{"compound": "La₂Pd₃ZnGe₄", "space_group": "#115", "method": "DFT-HSE06", "D(E) averaged from about 0.4 eV below to about 0.4 eV above E_F [states/eV per atom]": 0.330}
{"compound": "ordered Ta₀.₅Nb₀.₅W", "space_group": "#225", "method": "BEEF-vdW", "D(E) averaged from about 0.4 eV below to about 0.4 eV above E_F [states/eV per atom]": 0.776}
{"compound": "WAl5", "space_group": "P6322", "system": "Y substituting for W, 1 in 8", "method": "r2SCAN-L", "D(E) averaged from about 0.4 eV below to about 0.4 eV above E_F [states/eV per atom]": 0.265}
{"compound": "Au₆Ag₂Zn₃", "space_group": "#12", "method": "SG4", "D(E) averaged from about 0.4 eV below to about 0.4 eV above E_F [states/eV per atom]": 0.260}
{"compound": "W₃SnS₄Se₄", "space_group": "#6", "system": "neutral vacant Se site (site 1 of 4), supercell size: 24 atoms", "method": "OFR2", "D(E) averaged from about 0.4 eV below to about 0.4 eV above E_F [states/eV per atom]": 0.186}
{"compound": "Sc2C", "space_group": "P-3m1", "system": "V substituting for Sc, 1 in 18", "method": "v2-sregTM", "D(E) averaged from about 0.4 eV below to about 0.4 eV above E_F [states/eV per atom]": 0.867}
{"compound": "γ-Ti₃O₅", "system": "Cu incorporated on the Ti sublattice (site 2 of 2), 1 in every 12 substituted", "method": "DFT-r2SCAN", "D(E) averaged from about 0.4 eV below to about 0.4 eV above E_F [states/eV per atom]": 0.582}
{"compound": "Sc3C2Sb", "space_group": "P63/mmc", "system": "neutral Sc vacancy (6-fold site), 36-atom cell", "method": "DFT-HSE06", "remark": "doubtful: the average over energy may be far from the value at the Fermi level itself, and can even change the other way", "D(E) averaged from about 0.4 eV below to about 0.4 eV above E_F [states/eV per atom]": 0.441}
{"compound": "Mg₂Au₄AgZn", "space_group": "#123", "system": "neutral N at an interstitial site, supercell size: 32 atoms", "method": "DFT-HSE06", "D(E) averaged from about 0.4 eV below to about 0.4 eV above E_F [states/eV per atom]": 0.218}
{"compound": "CaPdNi₃B", "space_group": "#191", "system": "Al incorporated on the B sublattice, 1 in every 6 substituted", "method": "DFT-r2SCAN", "D(E) averaged from about 0.4 eV below to about 0.4 eV above E_F [states/eV per atom]": 0.544}
{"compound": "TaCuGe", "space_group": "#62", "system": "neutral vacant Ge site, supercell size: 24 atoms", "method": "DFT-HSE06", "D(E) averaged from about 0.4 eV below to about 0.4 eV above E_F [states/eV per atom]": 0.267}
{"compound": "CaLa₂CBi", "space_group": "#123", "system": "B incorporated on the C sublattice, x_B = 16.7%", "method": "r2SCAN+SOC", "D(E) averaged from about 0.4 eV below to about 0.4 eV above E_F [states/eV per atom]": 0.512}
{"compound": "Ca₃In₃Sn₂", "space_group": "#63", "method": "HISS", "D(E) averaged from about 0.4 eV below to about 0.4 eV above E_F [states/eV per atom]": 0.393}
{"compound": "Ba2Pt6SnGe", "space_group": "C2/m", "system": "neutral Pt interstitial, 30-atom cell", "method": "DFT-r2SCAN", "D(E) averaged from about 0.4 eV below to about 0.4 eV above E_F [states/eV per atom]": 0.355}
{"compound": "WMoCu₂Al₈", "space_group": "#149", "method": "DFT-HSE06", "D(E) averaged from about 0.4 eV below to about 0.4 eV above E_F [states/eV per atom]": 0.432}
{"compound": "FeCo₈Ni₃", "space_group": "#162", "method": "DFT-r2SCAN", "D(E) averaged from about 0.4 eV below to about 0.4 eV above E_F [states/eV per atom]": 0.792, "DOS spin polarization near E_F [%]": -63.25, "maximum spin magnetic moment on a single atom [μ_B]": 2.831}